glassy GeS2, reaction Ge-S + HCl → Ge-Cl + H-S of one molecule with one Ge-S bond, in the cleavage product of an individual 2.15 Å Ge–S bond chosen for a low-lying transition state, target Ge bearing 3 S, departing S shared by 2 Ge, bridging angle 105° | r2SCAN+rVV10 (remark: a learned potential made the glass; other bonds change too; the molecule splits at another bond first) | leaving-group distance d(Ge–S_lg) at the attacked Ge 3.81 Å | interatomic distance from the attacked Ge center to the Cl of the reacting molecule 2.13 Å | r(Cl_mol···H_transferred) 2.94 Å | d(S_leaving–H_transferred) 1.35 Å